Computed values

* wurtzite Si$_{0.5}$Ge$_{0.5}$ [P6$_3$mc], +2% uniaxial strain parallel to [1$\bar{1}$00]: PET-MAD-S 1.6 (machine-learned potential) volume 22 Å³/atom
* GeSi2C3 [I-4m2]: PET-OMat-S (machine-learned potential) volume 11 Å³/atom
* KO [P-62m]: PBEsol static dielectric constant 7
* CdF$_2$, 2D sheet, uniaxial Δa/a$_0$ = +3.2%, with a the shortest lattice vector: PBEsol computed band gap 3.7 eV